DFT results

1. cinnabar-type HgSe (P3221): rev-vdW-DF2 onset of strong absorption (10 per μm) 1.747 eV, reflectance at 589 nm 49.13 %, refractive index at 589 nm 4.896, extinction coefficient at 589 nm 1.932, refractive index at 193 nm 1.187, extinction coefficient at 193 nm 1.517; vs experiment: HgSe (F-43m): refractive index 3.46 (at 589 nm)
2. CaIrO3-type magnesium metagermanate, under biaxial strain of +2% in the (100) plane: r²SCAN onset of strong absorption (10 per μm) 5.007 eV, reflectance at 589 nm 10.18 %, refractive index at 589 nm 1.937, extinction coefficient at 589 nm 0.000, refractive index at 193 nm 2.192, extinction coefficient at 193 nm 0.352; vs experiment: unstrained MgGeO3 (phase not stated): refractive index 1.755 (at 589 nm, middle principal value)